Within hybrid DFT (HSE06), Bi substituting for Cu in a sheet of Cu2CrSe4 (1 in 8) is found to have a CBM depth below vacuum of 5.3 eV.

Fe5 Pd4 Pt1(101) surface [P4/mmm, #123] (10.6 Å film) was studied in hybrid DFT (HSE06) (remark: doubtful: it includes the strain energy of another functional's geometry), where its surface energy γ equals 1.7 J/m^2.

Ag3 Mg3 Pd2(10-10) surface [P-62m, #189] (18.8 Å film) was studied in hybrid DFT (HSE06), where its theoretical bandgap energy equals 0.0 eV.

Rb2N3I [P4/mbm] was studied in hybrid DFT (HSE06), where its V/N equals 27 Å³/atom.

Au2 K1 Te2 Tl1 [P-3m1, #164] was studied in PET-MAD-S 1.6 (machine-learned potential), where its wavenumber of the lowest-lying optical phonon at the Brillouin zone centre (negative if imaginary) equals 31.92 cm-1.

Within DFT (PBEsol), ordered Zr0.5Ti0.5N [P-3m1, #164] is found to have an enthalpy of formation of -1.9 eV/atom.

Within rVV10, Sb1 Sc1 Se3 [Cm, #8] is found to have a G_VRH of 22.13 GPa, a modulus of elasticity (Hill average) of 55.84 GPa and a Poisson's ratio ν_H in the Hill approximation of 0.262.

The (100) surface of YIr3 [C2/m] (8.6 Å film) was studied in r2SCAN+rVV10, where its work function equals 4.5 eV.

Hf1 Ru2 Ta1 [Fm-3m, #225] was studied in hybrid DFT (HSE06), where its DOS within ~0.4 eV of E_F equals 0.683 states/eV per atom.

Bi_{In} in Cu3Au-type Pt3In (1 in 8) was studied in DFT (LDA), where its DOS within ~0.4 eV of E_F equals 0.642 states/eV per atom.

Within DFT (r2SCAN), V_{Y}⁰ (site 1 of 2) in Bi1 C2 Sn1 Y4 [P-6m2, #187] (32-atom cell, from the pure elements) (remark: doubtful) is found to have a ΔE_f of 4.8 eV.

The (110) surface of B4CO4 [I-4] (12.1 Å film) was studied in DFT (PBEsol), where its theoretical bandgap energy equals 3.9 eV.

Ag2 In3 Sn2 [C2/m, #12] was studied in HSEsol+SOC (remark: doubtful), where its DOS within ~0.2 eV of E_F equals 0.409 states/eV per atom.

A (100) surface slab of Fe1 Ni8 Pt2 (about 12 Å thick (on the ordered crystal's own axes), with Co for the outermost Pt) was studied in hybrid DFT (HSE06), where its work function equals 4.0 eV.

Within DFT (r2SCAN), Y substituting for Sr in SrCuBi [P4/nmm] (1 in 8) is found to have a DOS within ~0.4 eV of E_F of 0.186 states/eV per atom.

V_{Sn}⁰ in Ag1 Sn2 [I4/mmm, #139] (27-atom cell) was studied in hybrid DFT (HSE06), where its DOS within ~0.4 eV of E_F equals 0.357 states/eV per atom.